DFT-r2SCAN run on InGaZnO4 quenched into the amorphous state at 270 K ps⁻¹, O atom (bonded to 2 Ga and 1 Zn; 3.41 Å from the defect) at an O vacancy with one H 3.5 Å away (charge -1; as H on metal; the missing O was bonded to 1 In and 3 Zn; the metals nearest to the vacant site are In at 1.6 Å, In at 1.8 Å, Zn at 2.0 Å, Zn at 3.6 Å and In at 3.9 Å) (remark: not checked against measurements; a learned potential made the glass; metals trap two of the electrons, and in HSE06 such forms are almost never as stable as charge +1; includes a lasting rearrangement of the glass; without the cell's charged background, about 0.2 eV higher per unit of positive charge; with the core hole its sign may differ) finished: initial-state contribution to the O 1s binding energy shift from the average over O atoms in the defect-free film = -0.40 eV, initial-state chemical shift of the O 1s XPS binding energy from the same atom's defect-free value = -0.02 eV
r2SCAN-D4/SMD//B3LYP-D4 run on aqueous cleavage of the Ga-O bond of Ga(OH)2(H2O)-OZn(OH)(H2O)2 (a cluster model of an oxide of In, Ga, Zn or Sn, such as IGZO or ITO) by HF with H3O⁺, 3 further explicit waters, etchant at 1 mol/L, its parts already together, a path on which the metal first binds the new group (remark: this method missed its lab check; the change with temperature is unreliable; the metal has fewer neighbors than in many solids, so may react far more easily than its film; the metal may hold too few waters; ωB97M-V's barriers on metals are below measured ones; forms with a further bridge, which can be much lower, were left out) finished: log10 k (Eyring, per bond, k in s⁻¹, 80 °C, 1 M preassociated etchant) = 7.6
optB88-vdW//rev-vdW-DF2 run on the reaction Ru(EtCp)2* → Ru(EtCp)* + (EtCp)* on Ru(0001) precovered with 3.8 CO per nm², 1.59 nm² cell (remark: the same calculation in rev-vdW-DF2 missed its lab check on clean surfaces' barriers; the clean surface's value is doubtful; the saddle is mainly another motion than the bond's breaking) finished: transition-state energy relative to that on the clean surface, both referenced to the gas phase = -0.74 eV
TASK on r2SCAN+rVV10 geometries run on γ-InSe (R3m) with 6.25 % of the Se atoms substituted by Br, i.e. 1.1×10²¹ Br per cm³, bulk layered crystal, periodic array of neutral dopants, site beside 3 In (in its layer's upper half, along z), at the undoped r2SCAN+rVV10 lattice, site symmetry 3m, no spin-orbit coupling (remark: not checked against measurements; another form is close in energy, and other methods may prefer it; other states lie between the host-like edges; its carriers are neither clearly free nor bound) finished: calculated doping-induced change in the separation of the host-like conduction and valence band edges = 0.067 eV
r2SCAN+rVV10 run on pristine bixbyite In2O3(111), etch step Cl2(g) → Cl (on 1 In and 1 O) + Cl (on 2 In), with the surface's In-O parted (Cl2 breaking its Cl-Cl bond), 1.78 nm² cell finished: barrier ZPE correction (referenced to the adsorbed initial state) = 0.00 eV, zero-point correction to the barrier measured from the separated reactants = 0.02 eV, zero-point contribution to the adsorption energy of the reactant = 0.02 eV, zero-point energy correction to the reaction energy relative to the separated reactants = 0.03 eV
HSE06 on r2SCAN geometries run on ZnO (P63mc) with Ce on 2.78% of the Zn sites (1.2×10²¹ cm⁻³), periodic array of neutral dopants, at the undoped r2SCAN lattice, site symmetry m, no spin-orbit coupling (remark: not checked against measurements; another form is close in energy, and other methods may prefer it; unreliable, as the coarse k-mesh may polarize the carriers falsely) finished: valence-band-edge spin splitting ΔEv (minority − majority) = -0.011 eV, minority-minus-majority spin splitting of the conduction band minimum (CBM) = -0.199 eV
transition-state theory on RPBE//r2SCAN+rVV10 run on NH2/NH-terminated a-Si3N4 (4.3 NH2 nm⁻², 4.3 NH nm⁻²), etch step (*N)SiF3 + HF(g) + H2O(g) → *NH + H2O(g) + SiF4(g) (HF breaking the last Si-N back bond, with H2O as the proton's relay; once the site has reacted with 2 HF; the site also has a dative bond to *NH2), at the Si that starts bonded to F at 1.61, F at 1.61, F at 1.63, N at 1.72 and N at 2.15 Å, whose 1.72 Å bond breaks, 1.16 nm² cell (remark: r2SCAN+rVV10 missed its lab check on barriers; a higher saddle may lie on the way; its edge-sharing tetrahedra may be unusually reactive; one patch of a glass that a learned potential made; one site of one small amorphous model; the surface is metastable, as it has a lower form) finished: log10 of the elementary-step rate constant in s⁻¹ from the adsorbed state at T = 25 °C = -19.1, log10 of the elementary-step rate constant in s⁻¹ from the adsorbed state at T = 250 °C = -6.2, log10 of the elementary-step rate constant in s⁻¹ from the adsorbed state at T = 600 °C = 0.7
DFT-r2SCAN run on theta-Al2O3 [C2/m], hydrogen interstitial defect, net spin 0 μB at charge +1 and 1 μB at charge 0 (remark: one charge is never the lowest (negative U)) finished: total mass-weighted distortion ΔQ (+1/0) = 1.96 amu^½ Å, maximum atomic displacement between charge states +1 and 0 = 0.59 Å
PBEsol on r2SCAN geometries run on Al3Ni2 [P-3m1], Fe dissolved, rich limits set by the pure elements or spontaneous vacancies, ignoring other compounds (remark: the same calculation in r2SCAN missed its lab check; this route is in doubt) finished: Q (V_Ni mechanism, equilibrium, Ni-rich, from the most stable site) = 5.01 eV, Q (V_Ni mechanism, equilibrium, Al-rich, from the most stable site) = 3.21 eV
LAK on r2SCAN geometries run on amorphous phase of In-Ga-Zn-O with 1:2:1 cation stoichiometry, Ga atom (bonded to 3 O; to 4 O without the defect; 2.86 Å from the defect) at interstitial H (charge -1; as a hydroxyl; nearest metals Zn at 2.5 Å, Zn at 2.5 Å, Ga at 2.6 Å, Ga at 2.6 Å and Ga at 2.9 Å) (remark: such values missed their lab check; a learned potential made the glass; metals trap two of the electrons, and in HSE06 such forms are almost never as stable as charge +1; includes a lasting rearrangement of the glass; the sign means little, as η is near 1) finished: C_Q (e²qQ/h) of ⁷¹Ga = -17.1 MHz
r2SCAN+rVV10 run on B- and P-doped silica glass with B:P:Si = 3:2:14 (simulated as Si28B6P4O75), one N2 molecule, at one cell's bottleneck, in a ring of 5 Si, 3 B, 2 P and 10 O atoms, centred 1.99 Å from the nearest atom of the undisturbed glass, closest contact N to B 2.56 Å (remark: the glass is a bond-switching model) finished: hop distance over the barrier = 4.4 Å, maximum net displacement of a glass atom in the jump over the barrier = 0.9 Å, single-hop migration barrier from the shallower site (coarser settings) = 0.35 eV, hopping barrier for that one jump from its deeper minimum, using coarser settings = 0.62 eV
HSE06 ΔSCF on r2SCAN+rVV10 geometries run on Cu2O(111) (clean surface), surface Cu atom (bonded to H and O, and to 2 Si of the adsorbate; 0.1 Å below the adsorbate-free surface's top heavy atom) beside reacted Si2H6 (split into SiH3 (on Cu and O) and SiH3 (on Cu)), coverage 0.81 per nm² (remark: its lab check passed, but had no case like this; another termination may be more stable; the surface is metastable, as it has a lower form; includes a rearrangement of the slab; other products may be lower; less sure for a transition metal in a compound) finished: Cu 2p3/2 BE shift from the substrate signal = 0.97 eV